TiHfSi4 (Amm2) by r2SCAN (remark: doubtful: it includes the strain energy of another functional's geometry) -> formation energy per atom -0.54 eV atom⁻¹
cadmium monosulfide (CdS) (P-6m2) by SevenNet-0 (machine-learned potential) (remark: doubtful: it includes the strain energy of another functional's geometry) -> formation energy per atom -0.37 eV atom⁻¹; vs measured: CdS (α, wurtzite, P63mc): formation enthalpy -34.5 kcal/mol (298 K)
ZnSn3O4 (Cmmm) by MACE-MPA-0 (machine-learned potential) -> formation energy per atom -0.98 eV atom⁻¹
InGa3Te4 (P3m1) by PET-OMAD-S (machine-learned potential) (remark: doubtful: it includes the strain energy of another functional's geometry) -> formation energy per atom -0.29 eV atom⁻¹
Re4S4Se3Te (P3m1) by LDA (remark: doubtful: it includes the strain energy of another functional's geometry) -> formation energy per atom -0.22 eV atom⁻¹
InAuO (Cmme) by PBE+D4 -> formation energy per atom -0.28 eV atom⁻¹
Cs2WBr3I3 (R3m) by SevenNet-l3i5 (machine-learned potential) -> formation energy per atom -1.05 eV atom⁻¹
La2Ni2I (P-6m2) by PBE -> formation energy per atom -0.74 eV atom⁻¹
Li2NbOsO6 (R3) by SevenNet-0 (machine-learned potential) -> formation energy per atom -1.92 eV atom⁻¹
SnSiO4 (C222_1) by PBE -> formation energy per atom -2.00 eV atom⁻¹
PtW3S8 (P-6m2) by vdW-DF-cx -> formation energy per atom -0.73 eV atom⁻¹
MoP (P63/mmc), started as P63/mmc by PBEsol -> formation energy per atom -0.74 eV atom⁻¹
PdNi (Pmmn), spins ferromagnetic by revPBE (remark: doubtful: it includes the strain energy of another functional's geometry) -> formation energy per atom 0.04 eV atom⁻¹
AlW6SiC4 (P-6m2) by PBEsol -> formation energy per atom 0.10 eV atom⁻¹
Nb3Hf5C8 (P4mm) by PBEsol -> formation energy per atom -0.86 eV atom⁻¹
CGSe (CuGaSe2) (P3m1) by LDA (remark: doubtful: it includes the strain energy of another functional's geometry) -> formation energy per atom -0.35 eV atom⁻¹; vs measured: CuGaSe2 (I-42d): formation enthalpy -316.6 kJ/mol